Computed values

Y5Si3 [P63/mcm], r2SCAN structure by r²SCAN + Boltzmann transport with a constant relaxation time (remark: this method missed its lab check on Hall coefficients for a constant mean free path) -> ordinary Hall coefficient R0 at 295 K in a weak field parallel to a (negative for electron-like carriers) -17.3 ×10⁻¹⁰ m³/C, low-field ordinary Hall coefficient RH at 295 K for B ∥ c -32.1 ×10⁻¹⁰ m³/C, ordinary ⟨RH⟩ (295 K, B → 0, orientation average) -22.2 ×10⁻¹⁰ m³/C
EtOH adsorbed on α-cristobalite SiO2(101) with 4.9 Si-CH3 per nm², coverage 0.61 per nm², intact by RPA+rSE@PBEsol//r²SCAN+rVV10 (remark: not checked against measurements) -> binding energy to the surface (negative if bound) -0.41 eV
amorphous gallium zinc oxide with an atomic Ga:Zn ratio of 1:5, Zn atom (bonded to 4 O; 2.49 Å from the defect) at interstitial H (charge +1; as a hydroxyl; nearest metals Zn at 2.4 Å, Zn at 2.5 Å, Zn at 2.5 Å, Zn at 2.6 Å and Zn at 2.6 Å) by HSE06 on r²SCAN geometries (remark: such values missed their lab check; a learned potential made the glass) -> ⁶⁷Zn NMR quadrupolar coupling parameter C_Q -22.2 MHz
amorphous 5:1:6 indium-gallium-zinc oxide, In atom (bonded to 5 O; 3.93 Å from the defect) at an O vacancy holding two H (charge 0; as two H on metals; the missing O was bonded to 3 In; nearest metals In at 2.0 Å, In at 2.4 Å, In at 2.5 Å, In at 2.6 Å and In at 3.1 Å) by DFT (r2SCAN) (remark: not checked against measurements; a learned potential made the glass; includes a lasting rearrangement of the glass; with the core hole its sign may differ) -> initial-state chemical shift of the In 1s binding energy from its mean in the defect-free film -0.08 eV, ΔEB(In 1s, initial state) with respect to the same site in the defect-free cell -0.23 eV